According to r2SCAN with hybrid band edges, a 4H-SiC channel with a Ti0.7Ta0.3O2.15 dielectric (remark: a learned potential made the glass; this method failed a lab check: barrier for electrons) has a ΔEc (Ti0.7Ta0.3O2.15 relative to 4H-SiC) of -0.173 eV.
At the r2SCAN with spin–orbit coupling level, Ba2Ca2As2O (I4/mmm) (remark: The undoped crystal's own electrons and holes change the coefficient by 10 μV/K or more up to 10¹⁸ per cm³ at 900 K, and the second set's often at heavier doping and lower temperature too. Those values hang on the gap, and on giving electrons and holes the same relaxation time. r2SCAN usually makes a gap too narrow. HSE06 gives these bands a gap of 0.97 eV) shows an intrinsic electrical conductivity in the a direction divided by the relaxation time at room temperature of 2.3e-06 ×10¹⁸ per Ω m s and a ratio of c-axis electrical conductivity to relaxation time at room temperature without doping of 3.3e-07 ×10¹⁸ per Ω m s.
At the r2SCAN with spin–orbit coupling level, SrZnSb2 (#62) (remark: The undoped crystal's own electrons and holes change the coefficient by 10 μV/K or more up to 10²⁰ per cm³ at 300 K, up to 10²⁰ at 600 K and up to 10²¹ at 900 K, and the second set's often at heavier doping and lower temperature too. Those values, of which some even have their sign reversed, hang on the overlap, and on giving electrons and holes the same relaxation time. r2SCAN can close a real gap) shows a thermopower S (undoped, c direction, 300 K) of 77 μV K⁻¹, a thermopower S (undoped, c direction, 600 K) of 30 μV K⁻¹ and a thermopower S (undoped, c direction, 900 K) of -22 μV K⁻¹.
According to r2SCAN shifted to the HSE06 gap, K3Fe2H9 (#194) has a zero-frequency electronic refractive index of 1.78, a high-frequency dielectric constant of 3.19, a real part of the complex refractive index at 589 nm of 1.86, a zero-frequency electronic birefringence Δn(0) of 0.400, a 589 nm birefringence of 0.564 and an Abbe value of 9.1.
According to r2SCAN with spin–orbit coupling, Ni9Cu2Ga (#123) has a magnetocrystalline anisotropy constant of 0.23 MJ/m³, a magnetocrystalline anisotropy (MCA) of 0.020 meV per magnetic atom and a magnetocrystalline anisotropy field μ₀H_A of 1.4 T.
According to HSE06 with spin–orbit coupling, Ba2GaSnP (P21/m) has a S (undoped, third-best conducting axis, 300 K) of -1 μV K⁻¹.
According to r2SCAN, La2Pd3PtGa4 (P-4m2) has an electric field gradient Vzz at Pt of 8.00 ×10²¹ V/m² and a platinum electric field gradient (EFG) asymmetry parameter of 0.00.
According to r2SCAN, Cs2Hg(CO3)2 (#12) has an unsigned quadrupole coupling constant (QCC) of Hg of 578 MHz, a maximum mercury nuclear quadrupole resonance (NQR) frequency of 291 MHz and an electric field gradient Vzz at C of 3.33 ×10²¹ V/m².
At the r2SCAN level, CaScSb (#129) (remark: With all its spins parallel, the crystal lies 1.8 meV per spin above this order in r2SCAN+rVV10, which is far more than in the model. So its spins don't follow the model, and none of these values can be relied on) shows a Weiss temperature θW of 143 K.
According to r2SCAN+rVV10, Cs5Re2N6 (#15) has a distance between the nearest rhenium and nitrogen atoms of 1.77 Å and a distance between the nearest cesium and nitrogen atoms of 3.03 Å.
According to r2SCAN, Na4Cd3PaO8 (#166) has a spin-wave stiffness of 533 meV Å² and an exchange stiffness constant Aex of 1.0 pJ/m.
According to r2SCAN with spin–orbit coupling, holes in LiBaPO4 (P31c) has a maximum S²σ/τ at 900 K of 24 ×10¹⁰ W/(m K² s).